Calculated properties

V3GeC [Cmcm], double counting: fixed, bands: r2scan, kelvin: 600
functional: r2SCAN+DMFT at 600 K with a fixed double counting, paramagnetic
computed paramagnetic-phase band gap from dynamical mean-field theory: 0.0 eV
DMFT mass enhancement: 1.24

Ni7Gd3B2 [P63/mmc]
functional: PBEsol+DMFT at 600 K with a fixed double counting, paramagnetic
computed paramagnetic-phase band gap from dynamical mean-field theory: 0.0 eV
DMFT mass enhancement: 1.21
γ_DMFT per f.u.: 15.1 mJ/(mol K²)
maximum root-mean-square z component of the instantaneous local moment in DMFT: 1.05 Bohr magnetons
largest long-time local moment (z component, paramagnetic DMFT): 0.05 Bohr magnetons

CrW2 [Cmcm]
functional: PBEsol+DMFT at 600 K with a fixed double counting, paramagnetic
computed paramagnetic-phase band gap from dynamical mean-field theory: 0.0 eV
DMFT mass enhancement: 1.11
γ_DMFT per f.u.: 4.2 mJ/(mol K²)
maximum root-mean-square z component of the instantaneous local moment in DMFT: 1.84 Bohr magnetons
largest long-time local moment (z component, paramagnetic DMFT): 0.12 Bohr magnetons

Fe5Ni3 [Cmmm]
functional: r2SCAN+DMFT at 600 K with a fixed double counting, paramagnetic
computed paramagnetic-phase band gap from dynamical mean-field theory: 0.0 eV
maximum root-mean-square z component of the instantaneous local moment in DMFT: 2.51 Bohr magnetons
largest long-time local moment (z component, paramagnetic DMFT): 2.12 Bohr magnetons